First-principles data

| Formula | Symmetry | Method | Position of the strongest infrared absorption band [cm⁻¹] | Maximum IR mode intensity [km/mol] | IR intensity summed over all modes [km/mol] | ωLO,max [cm⁻¹] |
|---|---|---|---|---|---|---|
| orthorhombic CuHgSeCl | #55 | r²SCAN | 261 | 82.7 | 395 | 279 |
| tetragonal AgInSiS4 | #82 | r²SCAN | 525 | 993 | 2465 | 552 |
| LaSe2F | P-1 | r²SCAN | 317 | 292 | 1016 | 357 |
| BiAlSe3 | Ama2 | r2SCAN+rVV10 and r2SCAN | 396 | 522 | 1646 | 426 |
| Mg2CoV2O8 | Cmce | r2SCAN+U and HSE06 | 811 | 2415 | 10437 | 958 |
| monoclinic Y2Te4O11 | #15 | r²SCAN | 558 | 1763 | 15180 | 817 |
| monoclinic RbC4O2N2H3S | #12 | r²SCAN | 3074 | 4930 | 12239 | 3222 |
| rhombohedral CdBr2 | #166 | r2SCAN+rVV10 and r2SCAN | 113 | 214 | 258 | 185 |